| Crystal | System | Functional | Remark | Equilibrium trap charge state with the Fermi level at E$_v$ of GaAs [e] | Thermodynamically stable charge state at E$_F$ = E$_{CBM}$ in GaAs [e] |
|---|---|---|---|---|---|
| interstitial O close to the interface of Al$_2$O$_3$ on the Ga-terminated (001) surface of GaAs | 0.7 Å into the GaAs from interface 2, the lower cation-terminated (001) face of GaAs against Al2O3, bonded to 4 Al at charge 0, bonded to 2 Al at charge -2 | HSE06 | one site in one model; shallow levels aren't counted; the defect moves or rebonds away from this site; its depth differs with its charge | 0.00 | -2 |
| an O vacancy near the interface of HfO2 on GaAs(110) | 4.2 Å into the amorphous HfO2 from interface 1, the upper (110) face of GaAs against HfO2, at a site bonded to 4 Hf | TASK | one site in one model; shallow levels aren't counted; the defect moves or rebonds away from this site; includes a wider rearrangement of the stack; a lower structure may be missing | 2 | -1 |